DFT results

| Compound | Case | Theory | Remark | Distance from the molecule-derived O to the attacked Si site [angstrom] |
|---|---|---|---|---|
| hydrogenated amorphous silicon nitride (SiN:H) with 20% H (modelled as Si44N62H26) | reaction Si-H + CH3OH → Si-OCH3 + H2 of one molecule with one Si-H bond, at one 1.47 Å bond picked for a low transition state, with the attacked Si bonded to 1 H and 3 N, and the leaving H to 1 Si, in the product | r²SCAN+rVV10 | the glass is a bond-switching model | 1.63 |
| non-crystalline SiO2 with 1 mol of OH per 6 mol of Si (simulation cell Si36O75H6) | reaction Si-OH + H2O → Si-OH + H2O of one molecule with one Si-OH bond, at one 1.62 Å bond picked for a low product, with the attacked Si bonded to 4 O, and the leaving O to 1 H and 1 Si at an angle of 116° to the bond, in the product | r²SCAN+rVV10 | the glass is a bond-switching model | 1.59 |